Computed values

Mo–O bond cleavage in MoO2(OH)-OMoO2OH (a cluster model of MoO3) by H2O2 in aqueous solution with the reagent's O–O bond left intact, 1 M etchant, 3 more waters treated explicitly, bond from the metal to the incoming group forms first
functional: LC-ωPBE-D3(BJ)/SMD//B3LYP-D4
remark: this method missed its lab check; in ωB97M-V/SMD it lies below a neighboring minimum, so is no barrier from that side; includes the metal's uptake of water; the metal may hold too few waters; forms with a further bridge, which can be much lower, were left out
G_rel of the 2nd TS (H transfer, 25 °C, reference: reactants at infinite separation): 28.0 kJ mol⁻¹

orthorhombic P1 Re2 in Pnma, #62, r²SCAN geometry, b < a < c setting
functional: LAK
G/A (ballistic) across (111): 0.560 ×10¹⁵ S/m²

germanium (100) surface, 2×1 dimer reconstruction, with one hydrogen atom on each dimer atom, reaction Ge-H* + PCl3 → Ge-Cl* + PHCl2, 1.28 nm² of surface per supercell
functional: r²SCAN+rVV10
product-state length of the newly formed Ge–Cl bond: 2.19 Å

a-InGaZnO4 (cooling rate 270 K/ps), H atom (neighbours In at 1.88 Å (which has 4 O), In at 2.07 Å (3 O); nearest O at 2.62 and 2.68 Å) at an O vacancy holding one H (charge -1; as H on metal; the missing O was bonded to 2 In and 1 Zn; nearest metals In at 1.9 Å, In at 2.0 Å, In at 2.6 Å, Ga at 3.2 Å and Ga at 3.3 Å)
functional: HSE06 on r²SCAN geometries
remark: such values missed their lab check, which had only other elements; a learned potential made the glass; metals trap two of the electrons, and in HSE06 such forms are almost never as stable as charge +1; includes a lasting rearrangement of the glass
²H C_Q: 0.054 MHz
electric-field-gradient (EFG) asymmetry η: 0.20

tetragonal silver(II) oxide in P42/mmc, #131, r2SCAN lattice parameters and atomic positions
functional: r²SCAN+SOC
resistivity–mean free path product for transport along a, constant-λ approximation: 22.3 ×10⁻¹⁶ Ω m²
ρλ along the c axis at constant λ: 12.7 ×10⁻¹⁶ Ω m²
resistivity times electron mean free path (same λ for all states, from the directional mean of the conductivity): 17.8 ×10⁻¹⁶ Ω m²

gaseous RhCp(OH2)⁻, quartet, in loosely held pieces, anion of: aqua(cyclopentadienyl)rhodium
functional: B2GP-PLYP-D3(BJ)//ωB97X-D3(BJ)
electronic energy of the doublet relative to the quartet: 0.37 eV

the reaction SiI3N(C(CH3)(NCH3))(CH3)* → SiI2N(C(CH3)(NCH3))(CH3)* + I* on Si-terminated NiSi2(111)
functional: rev-vdW-DF2
r(Si···I) of the scissile bond in the transition structure: 2.59 Å
TS imaginary mode frequency with a frozen slab (absolute value): 23 cm^-1
net atomic Bader charges summed over the adsorbate in the transition state: -0.40 e
zero-point energy contribution to the forward activation barrier: -0.01 eV

gaseous Al(acac)3⁺, doublet, cation of: tris(acetylacetonato)aluminium
functional: ωB97X-D3(BJ)
shortest center-to-ligand Al-O distance: 1.837 Å
largest Al–O separation between centre and ligand: 2.010 Å
smallest O–Al–O bond angle: 84 °
largest ∠O–Al–O: 175 °

free-standing Hf0.5Zr0.5O2 slab (parent phase: monoclinic P21/c, orientation: (011), cation layers: 8), alternating Hf and Zr planes, -1.5% biaxial strain, clean surfaces
functional: one-shot HSE06 on r²SCAN+rVV10 orbitals and geometries
remark: not checked against measurements; the k-mesh can miss a band edge
IP (surface with the higher vacuum level): 7.85 eV
ionisation energy I measured to the lower of the slab's two vacuum levels: 7.73 eV
electron affinity E_ea of the termination with the higher vacuum energy: 2.37 eV
electron affinity relative to the lower of the film's two vacuum levels: 2.24 eV
calculated bandgap (counting any surface states): 5.49 eV

wurtzite aluminum nitride, Zn atom occupying an Al lattice site, minimum-energy configuration at every charge state
functional: r²SCAN
remark: not checked against measurements
lowest eigenvalue of the elastic dipole tensor in charge state 0 (positive for lattice expansion): 0.9 eV
second-largest principal component of the elastic dipole tensor for charge state 0 (positive if the defect expands the lattice): 6.5 eV
largest principal value of the elastic dipole tensor in charge state 0 (positive for lattice expansion): 6.5 eV

reaction TiCpCl2* → TiCl2* + (Cp)* on Al-terminated Al3Ti(110)
functional: RPBE//rev-vdW-DF2
remark: DFT didn't follow the whole path; an earlier saddle may be higher
activation barrier relative to the adsorbed reactant: 1.27 eV

cubic copper in Fm-3m, #225, bound vacancy–carbon pair, C coordinated by 5 Cu
functional: r²SCAN
remark: rough, from a coarse k-mesh
defect relaxation volume: 2.9 Å³

α-cristobalite SiO2(101) with 4.9 single silanols per nm², then modified (added HCl: 0.6 per nm²), recoil ejection of Cl from the surface, Cl recoil perpendicular to and away from the surface, site 1.59 Å below the outermost atom, 1 Cl–Si surface bond, cell area 1.63 nm², 0 K
functional: r²SCAN+rVV10 on r²SCAN geometries
remark: not checked against measurements
unrelaxed binding energy of Cl (cost of removal as a neutral atom, all atoms fixed): 5.18 eV

V_O in a TiN(111)/m-HfO2(001)/TiN(111) stack, 0.9 Å from the outermost atomic plane of the electrode at interface 2, coordinated by 1 Hf and 3 Ti, 6.3×10¹³ cm⁻²
functional: GGA-PBEsol
remark: one site in one model
Bader electrons gained by the electrode from the defect: 0.79

gaseous Ru(allyl)Cl(CO)2⁺, doublet, cation of: (allyl)dicarbonylchlororuthenium
functional: ωB97X-D3(BJ)
Ru Hirshfeld charge: 0.50 e
Hirshfeld charge of the allyl group: 0.30 e
Cl Hirshfeld charge: -0.10 e
minimum Hirshfeld charge on a single CO ligand: 0.13 e
most positive Hirshfeld fragment charge of any coordinated CO: 0.18 e
integrated spin density on the Ru atom (Hirshfeld partitioning): 0.56

3C-SiC (space group F-43m) with 0.926% of the C atoms replaced by Al (4.5×10²⁰ cm⁻³), periodic charge-neutral doping, pristine r2SCAN lattice constants, SOC not included
functional: r²SCAN
remark: not checked against measurements
impurity scattering potential for holes (rms matrix element times cell volume) at q = 0.48 Å⁻¹ and 0.05 eV from the valence band edge: 82 eV Å³

an isolated pair of neutral Hf and Pb atoms, lowest electronic state found, relative to the separate atoms
functional: scalar-relativistic ωB97M-V
remark: not checked against measurements
interaction energy at a separation of 0.45 Å: 7792.6 eV
interaction energy at a separation of 0.5 Å: 5449.4 eV
interaction energy at a separation of 0.6 Å: 2792.2 eV
interaction energy at a separation of 0.7 Å: 1547.9 eV
interaction energy at a separation of 0.8 Å: 898.2 eV
interaction energy at a separation of 0.9 Å: 540.8 eV

gas-phase oxidative addition Ir(EtCp) + NH3 → IrH(EtCp)(NH2)
functional: ωB97M-V//ωB97X-D3(BJ)
remark: this method missed its lab check on activation energies; strong spin-orbit coupling is left out
ΔH‡(298 K) relative to separated reactants on the singlet surface: -73.9 kJ mol⁻¹

O-terminated TiN(111) (1 ML of O on the sites of the next N layer, with H on one third of the O atoms), Si atom (in C6H19N2Si, which has no bond to the surface; bonded to 2 N and 2 C) of reacted SiMe2(NMe2)2 (turned into C6H19N2Si (with H from the slab, with no bond to the surface)), adsorption density 1.08 nm⁻²
functional: r²SCAN+rVV10
remark: an idealized termination; other products may be lower
smallest bond length d(Si–N): 1.70 Å
maximum Si–N bond length: 1.85 Å
smallest bond length d(Si–C): 1.84 Å
maximum Si–C bond length: 1.87 Å
z coordinate relative to the highest non-hydrogen atom of the slab without adsorbate: 3.6 Å

H-passivated Si(111) surface with one H bonded to each top-layer Si, band of the symmetric C-H stretch of CH3 bonded to N (3 modes per cell) at the reacting site after the step Si-H* + Hf(NEtMe)4 → Si-Hf(NEtMe)3* + HNEtMe, computational cell 1.2 nm² in area
functional: GGA-PBEsol
remark: not checked against measurements; the product may have lower forms
integrated IR absorption intensity per cell, polarised along the surface normal: 9.9 km/mol

reaction NiOI(g) + e⁻ → NiO⁺(g) + I⁻(g) + e⁻
functional: CCSD(T)//ωB97X-D3(BJ)
remark: not checked against measurements
minimum energy thermochemically required for the reaction at 0 K: 8.32 eV

orthorhombic tungsten digermanide in Pnma, #62, r²SCAN geometry, b < a < c setting
functional: GGA-PBEsol
G/A (ballistic) across (111): 0.136 ×10¹⁵ S/m²

reaction Ru(EtCp)* → Ru(cyclo[C(CH2CH3)CCHCHCH])* + H* on Ru(10-15)
functional: optB88-vdW//rev-vdW-DF2
remark: this method puts whole depositions too far uphill
reaction energy at infinite separation of the adsorbed species: 0.19 eV

loss of NO from gas-phase Rh(CO)(NO)⁺ to form Rh(CO)⁺
functional: ωB97M-V//ωB97X-D3(BJ)
remark: not checked against measurements; unsure, as CCSD(T) disagrees; the double hybrid and the other functionals disagree
D(0 K): 1.34 eV